First-principles data

rhombohedral ordered In0.5Ga0.5F3 (R-3, rhombohedral), substitutional Cd on the In site (Cd_In), substituted fraction x = 1/4 by optB88-vdW → total magnetic moment per cell 1 μ_B, highest spin moment of any atom 0.115 μ_B